Calculated properties

Calculations on TiZrO4 (R-3m) with SevenNet-0+D3(BJ) (machine-learned potential) yield an average volume per atom of 10 Å³/atom. With PBE+U, we obtain for barium monoferrite (BaFe2S4) (I4/m) a maximum atom-resolved spin moment of 3.669 μ_B. With DFT-PBEsol, we obtain for CoP4 (Immm) (at 12 GPa) an average volume per atom of 13 Å³/atom. Calculations on a two-dimensional crystal of SnMgO2 (+1.5% uniaxial strain along a shortest lattice vector) with HSEsol (remark: doubtful) yield an electron affinity of 1.1 eV. Calculations on Ti2CuAl (P4/mmm) with PET-OMat-S (machine-learned potential) yield a bulk elastic modulus of 116 GPa. With DFT (LDA), we obtain for ScSb3Se4Te2 (R3m) (remark: without LO-TO splitting) a top zone-centre optical mode of 250 1/cm. Calculations on CSi3 (R-3m) with DFT (LDA) yield an average DOS within approximately ±0.2 eV of the Fermi level of 0.390 states/eV per atom and a ⟨vF⟩ of 6.953 10⁵ m/s. With HSE03, we obtain for ordered Sc0.5Al0.5N (P4/mmm) (+0.8% biaxial strain in the (110) plane) a calculated minimum vertical band gap of 1.610 eV. With DFT-PBEsol, we obtain for TaVN2 (P-6) (remark: doubtful) an average DOS within approximately ±0.4 eV of the Fermi level of 0.256 states/eV per atom. Calculations on a two-dimensional crystal of Ge4P2BrCl (+1.5% uniaxial strain in its plane, at right angles to a shortest lattice vector) with DFT-PBEsol yield an in-plane lateral strain of -0.214 %. Calculations on GaB5N3P3 (P3m1) with r2SCAN+D3(BJ) yield an average volume per atom of 10 Å³/atom. Experimentally, Si3N4 (Fd-3m) has a band gap of 4.8 eV (c (cubic)). With GLLB-SC, we obtain for gamma-Si3N4 a calculated band gap of 5.8 eV. When GeO2 (rutile, P42/mnm) is measured, the optical gap is 5.35 eV (direct-allowed transition). With DFT (LDA), we obtain for GeO2 (P63/mmc) a calculated band gap of 2.4 eV. With DFT (r2SCAN), we obtain for NaMg4LaBi4 (P2/m) a conduction-band effective mass of 0.29 m_e. Calculations on LaInN2 (P4/mmm) with DFT (r2SCAN) yield an a of 3.587 Å, a lattice parameter c of 4.978 Å, a density of 7.304 g cm⁻³ and a mean distance to the closest neighbouring atom of 2.489 Å. With DFT (LDA), we obtain for ordered CdS0.5Se0.5 (R-3m) (remark: doubtful) an average DOS within approximately ±0.2 eV of the Fermi level of 0.151 states/eV per atom.